Calculated properties

Within MACE-MPA-0 (machine-learned potential), MgGeZn2SO3 (Pmm2) (remark: doubtful: the cell and its end members may not have kept one structure) is found to have an E_mix (ref. MgGeZn2O4 and MgGeZn2S4, both Pmm2) of 34.85 meV atom⁻¹. Within PBEsol, orthorhombic MgGeZn2S2O2 (Pmm2) (remark: doubtful: the cell and its end members may not have kept one structure) is found to have an E_mix (ref. MgGeZn2O4 and MgGeZn2S4, both Pmm2) of 38.13 meV atom⁻¹.